Computed values

stannite-type Cu2CdGeTe4 by AM05 (remark: doubtful: it includes the strain energy of another functional's geometry) -> enthalpy of formation -0.05 eV atom⁻¹